Simulation summary

ordered ScMg0.5Zn2.5 (Amm2, #38) / r²SCAN / CIELAB lightness: 79 / color coordinate a*: 3 / CIE 1976 b* coordinate: 3 / CIELAB chroma C*: 4